Relaxed structures from a DFT study of CH3N(CH2)CHC(CH2)O adsorbed on Ni/Si-terminated NiSi(010) (axes b < a < c)

They can include metastable forms and reference structures, such as a clean host or a free molecule. Learned potentials proposed many of the starting structures, and made any amorphous part.

A slab (C5H8NNi40OSi40), relaxed in rev-vdW-DF2 with the first 32 atoms held:
95
Lattice="11.2008 0 0 -5.6004 10.3126 0 0 0 25" pbc="T T F"
Ni 1.742 0.04 6
Ni 7.342 0.04 6
Si -0.473 0.931 6
Si 5.128 0.931 6
Ni 1.058 2.618 6
Ni 6.659 2.618 6
Si 3.273 3.509 6
Si 8.873 3.509 6
Ni 1.742 5.196 6
Ni 7.343 5.196 6
Si -0.473 6.087 6
Si 5.128 6.087 6
Ni 1.058 7.774 6
Ni 6.659 7.774 6
Si -2.328 8.666 6
Si 3.273 8.666 6
Si 2.328 1.647 7.682
Si 7.928 1.647 7.682
Ni -1.058 2.538 7.682
Ni 4.542 2.538 7.682
Si 0.473 4.225 7.682
Si 6.073 4.225 7.682
Ni -1.742 5.117 7.682
Ni 3.858 5.117 7.682
Si -3.273 6.803 7.682
Si 2.328 6.803 7.682
Ni -1.058 7.695 7.682
Ni 4.542 7.695 7.682
Si 0.473 9.382 7.682
Si 6.073 9.382 7.682
Ni -1.742 10.273 7.682
Ni 3.858 10.273 7.682
Si -0.448 0.92 9.332
Si 8.805 3.493 9.299
Si -0.396 6.112 9.277
Ni 6.624 7.782 9.343
Si -2.344 8.711 9.321
Ni 1.745 0.061 9.367
Ni 7.341 0.055 9.379
Si 5.118 0.94 9.365
Ni 1.087 2.622 9.393
Ni 6.626 2.626 9.356
Si 3.303 3.504 9.38
Ni 1.79 5.195 9.357
Ni 7.305 5.203 9.371
Si 5.096 6.077 9.381
Ni 1.089 7.807 9.359
Si 3.289 8.653 9.379
Ni -1.719 5.136 10.822
Ni -1.092 2.531 10.913
Si -3.208 6.855 10.929
Ni -1.05 7.723 10.91
Si 0.392 4.259 10.952
Si 6.014 9.349 11.015
Ni 3.857 10.274 10.995
Si 2.349 1.625 11.097
Si 7.926 1.699 11.06
Ni 4.513 2.525 11.11
Si 6.074 4.184 11.087
Ni 3.889 5.083 11.141
Si 2.34 6.765 11.055
Ni 4.513 7.635 11.133
Si 0.465 9.41 11.057
Ni -1.703 10.286 11.073
Ni 7.533 5.264 12.41
Ni 1.706 0.009 12.534
Ni 7.404 0.093 12.538
Ni 0.926 2.678 12.47
Ni 1.547 5.261 12.541
Ni 0.992 7.774 12.528
Ni 6.715 7.781 12.503
Si -0.422 0.883 12.623
Si 8.95 3.53 12.634
Si -0.61 6.087 12.647
Si -2.374 8.596 12.629
Si 5.284 0.941 12.716
Ni 6.748 2.745 12.719
Si 3.021 3.553 12.673
Si 5.351 5.988 12.74
Si 3.143 8.624 12.672
O 3.703 3.351 14.223
C 5.064 5.286 14.541
C 4.755 0.793 14.601
C 4.93 3.809 14.557
H 3.72 1.139 14.714
H 7.449 0.499 14.904
H -0.781 10.06 14.931
C 5.904 2.92 15.013
H 4.148 5.729 14.969
H 5.938 5.623 15.117
N 5.687 1.593 15.379
H 6.799 3.368 15.448
C 6.872 0.861 15.793
H 7.528 1.504 16.393
H 0.973 10.299 16.386

A slab (C5H8NNi40OSi40), relaxed in rev-vdW-DF2 with the first 32 atoms held:
95
Lattice="11.2008 0 0 -5.6004 10.3126 0 0 0 25" pbc="T T F"
Ni 1.742 0.04 6
Ni 7.342 0.04 6
Si -0.473 0.931 6
Si 5.128 0.931 6
Ni 1.058 2.618 6
Ni 6.659 2.618 6
Si 3.273 3.509 6
Si 8.873 3.509 6
Ni 1.742 5.196 6
Ni 7.343 5.196 6
Si -0.473 6.087 6
Si 5.128 6.087 6
Ni 1.058 7.774 6
Ni 6.659 7.774 6
Si -2.328 8.666 6
Si 3.273 8.666 6
Si 2.328 1.647 7.682
Si 7.928 1.647 7.682
Ni -1.058 2.538 7.682
Ni 4.542 2.538 7.682
Si 0.473 4.225 7.682
Si 6.073 4.225 7.682
Ni -1.742 5.117 7.682
Ni 3.858 5.117 7.682
Si -3.273 6.803 7.682
Si 2.328 6.803 7.682
Ni -1.058 7.695 7.682
Ni 4.542 7.695 7.682
Si 0.473 9.382 7.682
Si 6.073 9.382 7.682
Ni -1.742 10.273 7.682
Ni 3.858 10.273 7.682
Si 5.145 0.933 9.337
Si 3.255 3.495 9.337
Ni 1.729 5.199 9.336
Si 5.172 6.097 9.301
Ni 6.666 7.795 9.342
Si 3.246 8.697 9.336
Ni 1.737 0.046 9.387
Ni 7.337 0.068 9.39
Si -0.481 0.956 9.365
Ni 1.047 2.63 9.362
Ni 6.671 2.627 9.357
Si 8.904 3.506 9.384
Ni 7.375 5.193 9.371
Si -0.484 6.078 9.37
Ni 1.04 7.794 9.354
Si -2.33 8.666 9.35
Ni 3.86 5.138 10.908
Ni 4.521 7.683 10.943
Si 2.382 1.656 11.01
Ni 4.53 2.521 11.019
Si 6.025 4.239 10.992
Si -3.249 6.803 11.021
Si 2.324 6.789 10.989
Ni -1.061 7.681 11.035
Si 6.018 9.381 11.038
Ni -1.722 10.247 11.008
Ni 3.882 10.298 11.045
Si 7.92 1.683 11.085
Ni -1.085 2.536 11.13
Si 0.471 4.214 11.056
Ni -1.706 5.112 11.135
Si 0.474 9.386 11.096
Ni 1.777 0.06 12.475
Ni 1.182 2.68 12.549
Ni 7.249 5.282 12.539
Ni 6.613 7.779 12.532
Ni 7.411 0.105 12.614
Si 5.183 0.882 12.617
Ni 6.518 2.758 12.603
Ni 1.783 5.236 12.564
Ni 1.081 7.776 12.567
Si -2.447 8.611 12.649
Si 3.185 8.608 12.562
Si -0.307 0.933 12.716
Si 8.669 3.541 12.678
Si 3.319 3.579 12.659
Si -0.366 6.078 12.72
Si 5.092 6.05 12.666
O 9.038 2.882 14.232
C 10.096 0.796 14.511
C 5.138 1.117 14.521
C 8.842 1.565 14.482
C 7.557 1.038 14.601
N 6.397 1.923 14.626
H 4.289 1.742 14.831
H 4.361 10.054 14.79
H 7.449 0.093 15.152
H 5.171 0.211 15.154
H -0.374 1.276 15.182
H 5.516 3.516 15.685
C 6.375 2.84 15.788
H 7.295 3.435 15.801
H 6.285 2.267 16.729

A slab (C5H8NNi40OSi40), relaxed in rev-vdW-DF2 with the first 32 atoms held:
95
Lattice="11.2008 0 0 -5.6004 10.3126 0 0 0 25" pbc="T T F"
Ni 1.742 0.04 6
Ni 7.342 0.04 6
Si -0.473 0.931 6
Si 5.128 0.931 6
Ni 1.058 2.618 6
Ni 6.659 2.618 6
Si 3.273 3.509 6
Si 8.873 3.509 6
Ni 1.742 5.196 6
Ni 7.343 5.196 6
Si -0.473 6.087 6
Si 5.128 6.087 6
Ni 1.058 7.774 6
Ni 6.659 7.774 6
Si -2.328 8.666 6
Si 3.273 8.666 6
Si 2.328 1.647 7.682
Si 7.928 1.647 7.682
Ni -1.058 2.538 7.682
Ni 4.542 2.538 7.682
Si 0.473 4.225 7.682
Si 6.073 4.225 7.682
Ni -1.742 5.117 7.682
Ni 3.858 5.117 7.682
Si -3.273 6.803 7.682
Si 2.328 6.803 7.682
Ni -1.058 7.695 7.682
Ni 4.542 7.695 7.682
Si 0.473 9.382 7.682
Si 6.073 9.382 7.682
Ni -1.742 10.273 7.682
Ni 3.858 10.273 7.682
Si -0.457 0.957 9.323
Ni 1.059 2.63 9.349
Si 3.254 3.524 9.339
Si 8.863 3.503 9.337
Ni 7.363 5.205 9.336
Si 5.171 6.088 9.318
Ni 1.028 7.784 9.346
Si 3.216 8.671 9.298
Ni 1.772 0.039 9.354
Ni 7.321 0.047 9.367
Si 5.129 0.911 9.377
Ni 6.659 2.638 9.397
Ni 1.728 5.218 9.403
Si -0.479 6.09 9.351
Ni 6.684 7.791 9.381
Si -2.306 8.658 9.368
Ni 4.508 7.715 10.906
Ni 3.853 10.278 10.945
Si 2.395 1.624 11.003
Si 7.951 1.639 11.033
Ni -1.093 2.524 11.04
Ni 4.551 2.562 10.98
Si 0.44 4.175 11.036
Ni -1.739 5.082 11.016
Ni 3.885 5.157 10.972
Si 2.336 6.882 11.047
Si 6.004 9.427 10.962
Si 6.076 4.32 11.062
Si -3.275 6.748 11.072
Ni -1.093 7.653 11.088
Si 0.489 9.289 11.1
Ni -1.699 10.225 11.113
Ni 1.808 5.213 12.44
Ni 1.686 0.072 12.503
Ni 1.087 2.594 12.514
Ni 6.636 2.687 12.466
Ni 6.554 7.859 12.457
Ni 7.389 0.07 12.56
Si 5.254 0.952 12.617
Si 3.208 3.469 12.61
Si -0.315 6.021 12.587
Si -0.437 0.889 12.658
Si 8.757 3.515 12.66
Ni 7.299 5.321 12.726
Si 5.12 6.133 12.659
Si -2.505 8.634 12.685
Si 3.314 8.665 12.664
Ni 1.145 7.818 12.767
O -1.882 8.331 14.251
C -1.073 6.032 14.373
C -2.118 3.913 14.512
N -2.394 5.391 14.539
C -0.874 7.503 14.562
C 0.375 8.013 14.876
H -1.14 3.663 14.964
H -0.333 5.514 15.014
H 0.464 9.088 15.035
H 8.294 3.401 15.082
H 1.107 7.368 15.366
C -3.059 5.803 15.794
H -3.272 6.878 15.756
H 7.194 5.257 15.886
H -2.422 5.58 16.671

A slab (C5H8NNi40OSi40), relaxed in rev-vdW-DF2 with the first 32 atoms held:
95
Lattice="11.2008 0 0 -5.6004 10.3126 0 0 0 25" pbc="T T F"
Ni 1.742 0.04 6
Ni 7.342 0.04 6
Si -0.473 0.931 6
Si 5.128 0.931 6
Ni 1.058 2.618 6
Ni 6.659 2.618 6
Si 3.273 3.509 6
Si 8.873 3.509 6
Ni 1.742 5.196 6
Ni 7.343 5.196 6
Si -0.473 6.087 6
Si 5.128 6.087 6
Ni 1.058 7.774 6
Ni 6.659 7.774 6
Si -2.328 8.666 6
Si 3.273 8.666 6
Si 2.328 1.647 7.682
Si 7.928 1.647 7.682
Ni -1.058 2.538 7.682
Ni 4.542 2.538 7.682
Si 0.473 4.225 7.682
Si 6.073 4.225 7.682
Ni -1.742 5.117 7.682
Ni 3.858 5.117 7.682
Si -3.273 6.803 7.682
Si 2.328 6.803 7.682
Ni -1.058 7.695 7.682
Ni 4.542 7.695 7.682
Si 0.473 9.382 7.682
Si 6.073 9.382 7.682
Ni -1.742 10.273 7.682
Ni 3.858 10.273 7.682
Si -0.447 0.922 9.327
Si 5.149 0.938 9.336
Si 8.833 3.523 9.309
Si -0.455 6.092 9.324
Ni 1.064 7.784 9.349
Si -2.339 8.671 9.341
Ni 1.752 0.048 9.357
Ni 7.339 0.057 9.389
Ni 1.085 2.627 9.387
Ni 6.648 2.647 9.352
Si 3.282 3.521 9.352
Ni 1.759 5.204 9.361
Ni 7.332 5.216 9.356
Si 5.115 6.088 9.365
Ni 6.644 7.774 9.382
Si 3.261 8.662 9.36
Ni -1.058 2.54 10.907
Ni 4.557 2.546 11.024
Si 0.431 4.252 11.001
Ni -1.736 5.109 10.983
Si -3.231 6.778 11.033
Ni -1.06 7.679 10.975
Si 0.449 9.365 11.046
Si 6.001 9.393 10.995
Ni -1.7 10.278 11.009
Ni 3.843 10.297 11.014
Si 2.396 1.643 11.051
Si 7.924 1.701 11.054
Si 6.131 4.222 11.098
Ni 3.9 5.104 11.079
Si 2.316 6.775 11.062
Ni 4.484 7.698 11.094
Ni 1.705 0.047 12.498
Ni 7.311 0.102 12.536
Ni 1.045 2.659 12.495
Ni 6.7 7.845 12.488
Si -0.416 0.942 12.637
Si 8.926 3.444 12.633
Ni 1.689 5.194 12.563
Si 5.273 6.134 12.586
Ni 1.019 7.791 12.584
Si -2.377 8.661 12.608
Si 5.202 0.989 12.691
Ni 6.711 2.709 12.722
Si 3.204 3.496 12.676
Ni 7.483 5.251 12.737
Si -0.446 6.045 12.682
Si 3.131 8.686 12.673
O 4.898 5.537 14.161
H 3.147 1.048 14.271
C 4.191 1.396 14.294
N 4.199 2.896 14.366
C 5.654 3.27 14.4
C 5.939 4.699 14.493
C 7.168 5.262 14.86
H 4.677 0.999 15.203
H 6.146 2.687 15.195
H 7.17 6.309 15.164
H 7.927 4.618 15.307
H 2.425 2.969 15.522
C 3.452 3.351 15.581
H 3.437 4.447 15.607
H 3.951 2.952 16.477

A slab (C5H8NNi40OSi40), relaxed in rev-vdW-DF2 with the first 32 atoms held:
95
Lattice="11.2008 0 0 -5.6004 10.3126 0 0 0 25" pbc="T T F"
Ni 1.742 0.04 6
Ni 7.342 0.04 6
Si -0.473 0.931 6
Si 5.128 0.931 6
Ni 1.058 2.618 6
Ni 6.659 2.618 6
Si 3.273 3.509 6
Si 8.873 3.509 6
Ni 1.742 5.196 6
Ni 7.343 5.196 6
Si -0.473 6.087 6
Si 5.128 6.087 6
Ni 1.058 7.774 6
Ni 6.659 7.774 6
Si -2.328 8.666 6
Si 3.273 8.666 6
Si 2.328 1.647 7.682
Si 7.928 1.647 7.682
Ni -1.058 2.538 7.682
Ni 4.542 2.538 7.682
Si 0.473 4.225 7.682
Si 6.073 4.225 7.682
Ni -1.742 5.117 7.682
Ni 3.858 5.117 7.682
Si -3.273 6.803 7.682
Si 2.328 6.803 7.682
Ni -1.058 7.695 7.682
Ni 4.542 7.695 7.682
Si 0.473 9.382 7.682
Si 6.073 9.382 7.682
Ni -1.742 10.273 7.682
Ni 3.858 10.273 7.682
Ni 7.376 0.037 9.344
Ni 1.722 0.058 9.35
Si 5.143 0.967 9.33
Si 8.842 3.499 9.325
Ni 1.777 5.206 9.35
Si -0.405 6.093 9.295
Si -2.382 8.683 9.291
Si -0.481 0.913 9.375
Ni 1.066 2.635 9.391
Ni 6.654 2.638 9.36
Si 3.283 3.517 9.362
Ni 7.315 5.2 9.382
Si 5.096 6.09 9.386
Ni 1.1 7.79 9.371
Ni 6.617 7.779 9.361
Si 3.312 8.651 9.392
Ni -1.715 5.12 10.891
Ni -1.08 7.711 10.879
Si 0.417 9.42 10.949
Ni -1.745 10.288 10.939
Si 2.344 1.647 11.043
Si 7.992 1.622 11.001
Ni -1.057 2.54 10.976
Si 0.459 4.289 11.034
Si -3.209 6.836 10.961
Ni 4.507 2.542 11.065
Si 6.054 4.201 11.079
Ni 3.881 5.092 11.107
Si 2.343 6.766 11.095
Si 6.058 9.35 11.054
Ni 3.886 10.221 11.127
Ni 4.512 7.662 11.164
Ni 0.919 7.838 12.438
Ni 1.78 0.052 12.549
Ni 7.293 0.062 12.496
Ni 6.712 2.597 12.522
Ni 1.004 2.676 12.484
Ni 7.475 5.241 12.464
Ni 6.792 7.816 12.538
Si 5.185 0.888 12.63
Si 8.842 3.461 12.634
Si -0.542 6.102 12.609
Si -0.364 0.919 12.667
Si 3.115 3.508 12.719
Ni 1.635 5.302 12.698
Si 5.344 6.077 12.68
Si -2.278 8.652 12.655
Si 3.086 8.603 12.783
O 4.74 5.834 14.248
C 3.651 3.726 14.553
C 3.587 5.214 14.605
C 3.403 8.264 14.716
H 4.66 3.37 14.81
H 0.614 8.178 14.756
H 4.44 7.959 14.882
C 2.51 5.957 15.064
H 2.898 3.242 15.19
H 3.241 9.235 15.208
N 2.476 7.314 15.308
H 1.673 5.401 15.489
C 1.183 7.87 15.666
H 0.584 7.125 16.206
H 1.321 8.758 16.298
